Simulation summary

With r²SCAN, we obtain for the (001) surface of PdSe2 in Pa-3 (6.2 Å film) an IP of 5.27 eV.
With PBEsol, we obtain for the (010) surface of Ca2O2Cl3 in C2/m (8.0 Å film) an IP of 6.17 eV.
With EV93, we obtain for rhombohedral ordered Hg0.2Zn0.8Se0.4Te0.6 (11-20) in R3m, no. 160 (t_film = 4.2 Å) an IP of 5.14 eV.
With rev-vdW-DF2, we obtain for the (001) surface of Sr2OPo in P4/nmm (9.5 Å film) an IP of 4.50 eV.